Relaxed structures from a DFT study of a free-standing (110) film of 10 cation layers cut from rock salt (Fm-3m) GaN; 2×2 cell, with 3 H2O taken up on each face per 50 Å² cell

They can include metastable forms, forms that only their symmetry keeps from distorting, and reference structures, such as a clean host or a free molecule. Many lattices were held, and may come from another functional. Learned potentials proposed many of the starting structures, and made any amorphous part.

A film (40 Ga, 12 H, 40 N and 6 O atoms), relaxed in r2SCAN+rVV10:
98
Lattice="5.9648 0 0 0 8.4355 0 0 0 32.2" pbc="T T F"
H 4.109 1.893 6.988
H 3.937 5.638 6.98
H 1.163 1.675 7.063
H 3.595 7.236 7.085
N 3.777 6.401 7.633
N 4.213 2.41 7.859
H 1.359 0.323 7.979
N 1.239 1.353 8.025
O 0.895 6.954 8.076
H 4.921 4.072 8.604
Ga 2.239 6.012 8.805
Ga 5.484 1.585 8.93
Ga 2.658 2.397 8.94
Ga 5.302 6.523 8.932
N 2.095 4.174 9.367
N 5.095 4.667 9.426
O 4.856 8.304 9.512
Ga 0.556 3.99 10.523
Ga 3.545 4.603 10.588
N 2.857 6.501 10.645
N 2.963 1.824 10.767
N 5.954 2.065 10.765
Ga 3.136 8.368 10.934
O 5.95 6.498 11.03
Ga 5.956 0.017 11.123
Ga 4.46 2.216 12.142
Ga 1.566 2.084 12.214
Ga 1.559 6.29 12.224
N 1.344 4.242 12.304
N 4.314 4.269 12.302
N 1.496 8.412 12.337
N 4.473 8.381 12.401
Ga 4.565 6.327 12.459
N 2.985 2.111 13.739
N 5.959 2.104 13.731
Ga 2.928 4.212 13.719
Ga 5.943 4.198 13.732
Ga 2.995 0.015 13.849
N 2.965 6.338 13.764
Ga 0.02 0.018 13.884
N 0.003 6.334 13.866
Ga 4.478 2.113 15.22
N 4.527 4.212 15.216
N 1.508 0.02 15.295
N 4.478 0.009 15.315
Ga 1.498 2.112 15.252
N 1.535 4.21 15.29
Ga 1.497 6.333 15.286
Ga 4.491 6.329 15.311
N 2.997 2.101 16.742
Ga 0.016 4.215 16.745
Ga 3.019 4.222 16.67
Ga 0.007 0.007 16.821
N 0.023 2.086 16.751
N 2.999 6.346 16.773
N 0.05 6.363 16.779
Ga 2.983 8.434 16.831
N 4.457 4.251 18.083
Ga 4.484 2.076 18.18
Ga 4.515 6.354 18.249
N 1.502 0.028 18.34
Ga 1.504 2.093 18.254
N 1.445 4.196 18.284
Ga 1.425 6.359 18.327
N 4.434 8.418 18.329
Ga 3.104 4.267 19.467
N 5.862 2.132 19.684
N 2.968 2.257 19.685
N 5.855 6.307 19.709
Ga 0.121 4.24 19.794
N 2.786 6.241 19.804
Ga 0.006 0.032 19.906
Ga 2.957 8.288 19.922
O 4.48 4.277 20.909
Ga 4.483 2.327 20.969
N 1.444 0.328 21.28
Ga 1.825 2.197 21.3
N 4.425 8.255 21.284
N 1.21 3.972 21.546
Ga 1.963 5.798 21.478
Ga 4.882 6.327 21.45
N 3.417 2.268 22.569
O 3.465 5.744 22.717
N 0.488 6.32 22.673
Ga 4.012 0.534 22.995
Ga 1.036 8.089 22.989
Ga 0.598 4.524 23.34
Ga 3.662 3.956 23.402
H 3.004 7.027 24.037
N 5.695 0.681 24.057
N 2.706 8.011 24.085
H 5.807 1.698 24.182
O 5.243 3.76 24.294
N 2.115 4.202 24.599
H 5.6 0.28 24.986
H 2.639 8.331 25.045
H 1.87 3.411 25.187
H 2.245 4.994 25.22

A film (40 Ga, 12 H, 40 N and 6 O atoms), relaxed in r2SCAN+rVV10:
98
Lattice="5.9648 0 0 0 8.4355 0 0 0 32.4" pbc="T T F"
H 2.248 1.344 6.987
H 2.63 2.926 7.019
H 4.84 6.06 7.238
H 1.85 6.439 7.176
N 2.377 2.138 7.608
O 5.208 2.586 7.918
H 4.639 4.641 8.04
N 1.778 6.764 8.134
N 4.749 5.658 8.167
H 1.479 7.749 8.176
Ga 0.829 2.387 8.8
Ga 3.892 1.816 8.874
Ga 0.471 5.808 9.224
Ga 3.445 6.688 9.236
N 4 0.022 9.547
O 1.017 0.6 9.485
N 1.074 4.073 9.643
Ga 2.514 0.545 10.724
N 3.269 2.367 10.664
Ga 5.57 0.018 10.773
Ga 2.668 4.146 10.922
N 3.027 6.022 10.947
N 0.053 6.527 10.93
Ga 0.001 3.999 11.231
O 5.961 2.048 11.301
Ga 4.48 6.314 12.31
Ga 1.516 6.502 12.297
N 1.703 0.1 12.398
Ga 4.356 2.087 12.416
N 4.596 0.026 12.535
N 1.508 4.067 12.531
N 4.578 4.206 12.495
Ga 1.373 2.057 12.745
N 3.034 2.151 13.925
Ga 2.995 4.249 13.925
N 0.061 6.342 13.884
N 2.984 6.301 13.895
Ga 3.042 8.403 13.909
Ga 0.001 4.267 14.01
Ga 5.926 8.408 14.001
N 0.02 2.101 14.13
Ga 4.461 2.093 15.447
N 4.478 4.268 15.412
Ga 4.474 6.342 15.418
Ga 1.5 6.355 15.413
N 1.5 8.423 15.407
Ga 1.471 2.084 15.535
N 1.488 4.237 15.505
N 4.448 8.398 15.478
N 2.983 2.095 16.895
Ga 3 4.248 16.864
N 0.024 6.369 16.922
N 5.958 2.064 16.987
Ga 0.011 4.239 16.953
N 2.971 6.344 16.992
Ga 2.971 8.413 16.988
Ga 5.963 8.425 16.981
N 4.452 4.231 18.269
Ga 4.471 2.064 18.39
Ga 4.511 6.36 18.398
N 1.488 0.031 18.504
Ga 1.477 2.083 18.474
N 1.438 4.181 18.475
Ga 1.43 6.364 18.491
N 4.411 8.425 18.516
Ga 3.1 4.275 19.654
N 5.859 2.126 19.905
N 2.964 2.264 19.869
N 5.841 6.306 19.864
Ga 0.117 4.244 19.984
N 2.769 6.231 20.002
Ga 5.957 0.017 20.089
Ga 2.956 8.265 20.104
O 4.477 4.284 21.098
Ga 4.472 2.333 21.168
N 1.445 0.31 21.452
Ga 1.805 2.185 21.478
N 4.419 8.239 21.469
Ga 4.867 6.313 21.627
N 1.203 3.964 21.736
Ga 1.958 5.786 21.675
N 3.399 2.258 22.757
O 3.455 5.731 22.915
N 0.472 6.309 22.852
Ga 4.002 0.523 23.176
Ga 1.028 8.078 23.163
Ga 0.581 4.516 23.526
Ga 3.643 3.944 23.601
N 5.688 0.672 24.233
H 2.993 7.017 24.221
N 2.694 8.002 24.265
H 5.799 1.689 24.36
O 5.23 3.745 24.482
N 2.095 4.192 24.792
H 5.597 0.27 25.162
H 2.623 8.325 25.223
H 1.842 3.404 25.38
H 2.225 4.985 25.413

A film (40 Ga, 12 H, 40 N and 6 O atoms), relaxed in r2SCAN+rVV10:
98
Lattice="5.9648 0 0 0 8.4355 0 0 0 32.1" pbc="T T F"
H 4.105 1.889 7.019
H 3.93 5.622 7.005
H 1.158 1.668 7.094
H 3.583 7.22 7.102
N 3.768 6.388 7.655
N 4.209 2.403 7.891
H 1.356 0.316 8.008
N 1.236 1.345 8.055
O 0.885 6.94 8.094
H 4.911 4.066 8.64
Ga 2.229 6.002 8.829
Ga 5.481 1.577 8.961
Ga 2.654 2.391 8.971
Ga 5.292 6.516 8.952
N 2.089 4.166 9.399
N 5.087 4.664 9.458
O 4.856 8.294 9.541
Ga 0.548 3.986 10.555
Ga 3.538 4.603 10.623
N 2.845 6.498 10.662
N 2.955 1.815 10.797
N 5.945 2.06 10.796
Ga 3.127 8.36 10.966
O 5.942 6.487 11.072
Ga 5.948 0.008 11.156
Ga 1.558 2.079 12.242
Ga 4.45 2.214 12.17
Ga 1.561 6.28 12.245
N 1.333 4.237 12.335
N 4.303 4.263 12.341
N 1.486 8.403 12.367
N 4.465 8.372 12.433
Ga 4.562 6.318 12.502
N 2.98 2.101 13.764
N 5.956 2.098 13.761
Ga 2.921 4.209 13.763
Ga 5.941 4.195 13.777
N 2.95 6.335 13.784
Ga 0.013 0.01 13.914
Ga 2.986 0.005 13.877
N 5.947 6.327 13.921
Ga 4.469 2.114 15.242
N 1.498 0.01 15.327
Ga 1.492 2.112 15.27
N 1.527 4.207 15.314
N 4.511 4.199 15.268
Ga 1.491 6.322 15.316
N 4.472 0.011 15.351
Ga 4.485 6.314 15.357
Ga 2.996 4.223 16.745
N 0.008 2.096 16.777
N 2.978 2.099 16.758
Ga 5.962 4.22 16.793
N 0.041 6.334 16.837
N 3.014 6.334 16.784
Ga 2.984 8.427 16.849
Ga 5.962 8.426 16.844
Ga 1.498 2.098 18.228
Ga 4.486 2.093 18.188
N 4.458 4.219 18.191
N 1.489 0.005 18.327
N 1.462 4.202 18.318
Ga 1.425 6.33 18.337
Ga 4.46 6.344 18.338
N 4.458 0.001 18.353
Ga 3.069 4.217 19.605
N 5.963 2.132 19.735
N 2.98 2.162 19.672
N 2.817 6.279 19.744
N 5.813 6.304 19.79
Ga 0.072 0.022 19.865
Ga 0.07 4.26 19.858
Ga 2.97 8.332 19.927
Ga 4.462 2.093 20.949
O 4.452 4.049 21.034
Ga 1.643 2.178 21.141
N 4.46 0.047 21.314
N 1.472 0.285 21.305
N 1.363 4.044 21.433
Ga 2.045 5.946 21.468
Ga 5.028 6.559 21.561
O 3.362 2.245 22.563
N 3.593 5.88 22.637
N 0.606 6.375 22.71
Ga 3.994 0.53 23.147
Ga 3.807 4.026 23.14
Ga 1.169 8.15 23.135
Ga 0.749 4.538 23.27
H 3.413 6.476 23.457
N 5.717 0.763 24.049
O 5.365 3.599 23.996
H 5.836 1.793 24.092
N 2.724 8.138 24.215
N 2.286 4.149 24.443
H 5.641 0.443 25.012
H 2.106 3.315 24.992
H 2.619 0.213 25.089
H 2.447 4.913 25.095

A film (40 Ga, 12 H, 40 N and 6 O atoms), relaxed in r2SCAN+rVV10:
98
Lattice="5.9648 0 0 0 8.4355 0 0 0 32" pbc="T T F"
H 3.796 1.974 6.976
H 5.715 5.622 6.988
H 3.03 6.151 7.11
H 0.056 7.23 7.192
N 5.898 6.344 7.675
H 4.149 3.39 7.788
H 2.901 7.635 7.779
N 3.907 2.405 7.889
N 2.969 6.643 7.998
O 1.003 1.325 8.152
Ga 5.339 1.614 8.942
Ga 1.405 6.007 8.94
Ga 2.237 2.391 9
Ga 4.581 6.43 9.248
N 1.699 4.187 9.403
O 4.51 8.421 9.433
O 4.662 4.476 9.509
N 0.336 6.616 10.455
Ga 0.171 4.021 10.633
Ga 3.131 4.414 10.73
N 2.855 1.931 10.791
N 5.847 2.036 10.793
Ga 3.114 0 10.925
N 3.195 6.45 10.879
Ga 0.01 0 10.991
Ga 1.49 2.114 12.219
Ga 4.407 2.159 12.182
N 1.39 4.26 12.249
Ga 1.467 6.325 12.165
N 4.367 4.217 12.289
N 1.518 8.407 12.341
N 4.524 0.005 12.356
Ga 4.404 6.322 12.427
N 2.99 2.117 13.746
Ga 5.958 4.22 13.739
N 5.938 6.318 13.704
Ga 2.965 0.016 13.819
Ga 5.96 0.023 13.824
N 0.038 2.132 13.751
Ga 2.952 4.213 13.773
N 2.956 6.327 13.84
Ga 1.479 2.134 15.235
Ga 4.466 2.132 15.222
N 1.468 0.001 15.295
N 4.453 0.022 15.258
N 1.519 4.229 15.267
N 4.505 4.211 15.276
Ga 1.484 6.319 15.264
Ga 4.455 6.317 15.292
N 2.962 2.116 16.732
N 5.951 6.341 16.707
Ga 2.982 0 16.751
N 5.954 2.106 16.75
Ga 2.967 4.234 16.777
Ga 5.957 4.234 16.76
N 2.973 6.333 16.79
Ga 5.953 8.435 16.776
Ga 1.477 2.14 18.191
Ga 4.472 2.126 18.191
N 4.483 8.425 18.202
N 1.414 4.249 18.254
N 4.413 4.235 18.266
Ga 1.475 6.324 18.274
Ga 4.485 6.32 18.252
N 1.501 8.414 18.303
N 2.94 2.102 19.64
Ga 3.026 8.426 19.626
N 5.945 2.086 19.688
N 5.963 6.358 19.732
Ga 0.006 0 19.838
Ga 0.022 4.231 19.808
Ga 3.06 4.26 19.832
N 2.969 6.339 19.813
Ga 1.501 2.089 21.026
N 4.295 0.126 21.139
Ga 4.361 2.114 21.077
N 1.626 4.135 21.21
N 4.612 4.053 21.219
Ga 1.445 6.17 21.342
Ga 4.4 6.505 21.274
N 1.22 0.235 21.503
O 2.959 2.084 22.556
N 5.864 6.285 22.582
O 2.903 6.582 22.555
Ga 2.973 0.093 22.773
Ga 5.281 4.506 23.001
Ga 2.163 3.731 23.056
Ga 0.171 8.099 23.055
O 0.534 3.415 23.841
N 4.593 0.351 24.001
N 3.608 4.501 24.112
H 4.693 1.349 24.185
H 3.363 5.487 24.208
N 1.642 0.031 24.315
H 1.511 0.922 24.788
H 4.54 8.33 24.908
H 3.716 4.067 25.024
H 1.826 7.75 25.008

A film (40 Ga, 12 H, 40 N and 6 O atoms), relaxed in r2SCAN+rVV10:
98
Lattice="5.9648 0 0 0 8.4355 0 0 0 31.8" pbc="T T F"
H 5.135 2.274 6.976
H 3.221 7.046 6.995
H 5.914 6.495 7.101
H 2.919 5.436 7.196
N 3.039 6.322 7.681
H 4.781 0.849 7.77
H 0.076 5.018 7.785
N 5.021 1.833 7.884
N 0.004 6.013 7.994
O 1.955 2.91 8.152
Ga 3.585 2.613 8.941
Ga 1.562 6.659 8.941
Ga 0.725 1.838 8.997
Ga 4.358 6.241 9.247
N 1.27 0.045 9.394
O 4.408 4.245 9.436
O 4.276 8.196 9.501
N 2.631 6.064 10.465
Ga 2.797 0.204 10.628
Ga 5.803 8.262 10.729
N 3.075 2.194 10.789
N 0.097 2.291 10.791
Ga 5.809 4.227 10.922
N 5.726 6.214 10.866
Ga 2.95 4.235 10.984
Ga 1.47 2.118 12.212
Ga 4.508 2.071 12.188
Ga 1.474 6.337 12.163
N 1.547 8.405 12.234
N 4.537 0.009 12.281
N 1.44 4.254 12.325
N 4.398 4.228 12.36
Ga 4.513 6.344 12.414
Ga 2.957 0.01 13.72
N 2.919 2.088 13.739
N 2.993 6.355 13.718
Ga 0.005 0.017 13.756
N 5.922 2.111 13.754
Ga 2.958 4.202 13.818
Ga 5.957 4.211 13.818
N 0.012 6.339 13.808
N 1.449 -0.001 15.249
Ga 1.479 2.104 15.244
Ga 4.451 2.104 15.239
Ga 1.466 6.335 15.248
N 4.438 0.01 15.281
N 1.489 4.227 15.263
N 4.459 4.215 15.271
Ga 4.464 6.337 15.283
Ga 2.958 0.009 16.716
Ga 5.943 0.006 16.731
N 2.975 2.116 16.736
N 5.96 2.13 16.749
N 2.954 6.33 16.739
N 5.934 6.312 16.742
Ga 2.969 4.216 16.767
Ga 5.941 4.217 16.771
Ga 1.474 2.123 18.238
Ga 1.465 6.314 18.226
N 1.474 8.433 18.188
N 4.48 0.002 18.272
Ga 4.456 2.102 18.262
N 1.477 4.23 18.257
N 4.444 4.232 18.266
Ga 4.462 6.332 18.264
Ga 2.909 0.018 19.645
Ga 0.03 0.009 19.673
N 2.972 2.036 19.704
N 5.935 2.082 19.73
N 0.001 6.376 19.684
Ga 2.986 4.155 19.754
Ga 5.935 4.198 19.779
N 3 6.443 19.77
N 1.45 0.089 21.218
N 1.547 4.206 21.165
N 4.414 4.201 21.206
Ga 1.456 6.21 21.203
Ga 1.439 2.157 21.267
Ga 4.444 6.259 21.267
Ga 4.489 2.126 21.353
N 4.489 0.122 21.62
N 5.941 6.247 22.531
O 2.929 2.179 22.589
O 0.013 2.353 22.603
O 2.93 6.362 22.563
Ga 2.861 8.391 22.6
Ga 0.088 8.144 22.66
Ga 2.935 4.182 22.781
Ga 5.918 4.307 22.924
N 1.491 0.117 24.045
N 4.383 4.228 24.152
N 1.493 4.281 24.157
H 1.445 1.077 24.373
H 4.353 3.39 24.722
H 4.315 5.046 24.746
H 1.562 5.141 24.688
H 1.532 3.494 24.795
H 1.524 7.905 24.824

A film (40 Ga, 12 H, 40 N and 6 O atoms), relaxed in r2SCAN+rVV10:
98
Lattice="5.9648 0 0 0 8.4355 0 0 0 31.9" pbc="T T F"
H 0.23 1.396 7.002
H 2.155 6.168 6.989
H 2.918 1.92 7.121
H 5.893 3.004 7.211
N 0.049 2.116 7.692
H 3.041 3.406 7.787
H 1.801 7.59 7.788
N 2.041 6.606 7.899
N 2.976 2.414 8.008
O 4.942 5.528 8.167
Ga 4.538 1.781 8.955
Ga 0.607 5.82 8.954
Ga 3.708 6.596 9.013
Ga 1.367 2.198 9.265
N 4.243 8.393 9.408
O 1.286 0.241 9.526
O 1.439 4.193 9.451
N 5.614 2.383 10.47
Ga 5.769 8.224 10.634
Ga 2.818 0.179 10.745
N 3.091 6.145 10.81
N 0.104 6.244 10.803
N 2.751 2.222 10.885
Ga 2.839 4.208 10.94
Ga 5.944 4.204 11.001
Ga 4.48 2.097 12.179
Ga 4.464 6.319 12.233
Ga 1.539 6.369 12.203
N 4.565 0.033 12.252
N 4.434 4.182 12.339
N 1.592 8.425 12.316
Ga 1.552 2.092 12.441
N 1.429 4.212 12.377
N 0.025 2.09 13.728
Ga 5.962 8.428 13.745
N 3.009 2.106 13.837
Ga 2.994 4.225 13.833
Ga 5.957 4.233 13.83
N 2.961 6.319 13.776
N 5.92 6.342 13.754
Ga 3.008 8.418 13.783
N 4.447 0.004 15.26
Ga 1.501 2.091 15.308
Ga 4.472 2.095 15.268
N 1.501 4.22 15.301
N 4.49 4.208 15.278
Ga 1.485 6.34 15.253
Ga 4.483 6.341 15.258
N 1.467 8.429 15.303
N 5.961 2.108 16.747
N 0.017 6.323 16.741
N 2.974 2.111 16.781
Ga 2.984 4.219 16.77
Ga 5.964 4.219 16.764
N 2.999 6.322 16.766
Ga 0 8.431 16.768
Ga 2.987 8.432 16.762
N 4.46 4.216 18.23
Ga 4.477 6.34 18.245
N 4.502 8.433 18.231
N 1.51 0 18.313
Ga 1.502 2.1 18.288
Ga 4.467 2.09 18.259
N 1.473 4.216 18.294
Ga 1.491 6.334 18.26
Ga 3 0.005 19.735
N 0.006 2.128 19.746
N 2.977 2.118 19.735
Ga 2.988 4.202 19.719
Ga 5.921 4.215 19.682
N 5.95 6.311 19.698
N 2.95 6.314 19.752
Ga 0.024 8.434 19.81
N 4.387 0.02 21.169
Ga 4.527 2.065 21.246
N 4.49 4.204 21.174
Ga 4.543 6.376 21.245
Ga 1.49 2.088 21.325
Ga 1.545 6.291 21.263
N 1.411 0.047 21.394
N 1.58 4.181 21.392
O 3.036 2.116 22.584
O 0.013 2.32 22.619
Ga 3.096 4.208 22.594
Ga 5.891 4.271 22.639
N 0.073 6.214 22.577
O 3.059 6.346 22.566
Ga 3.141 0.011 22.767
Ga 0.276 8.053 22.998
N 4.704 0.193 24.033
N 4.343 4.239 24.092
H 4.827 1.184 24.224
N 1.777 8.382 24.236
H 4.313 5.103 24.621
H 1.727 0.832 24.729
H 4.283 3.439 24.712
H 1.948 7.635 24.9
H 4.629 8.123 24.911
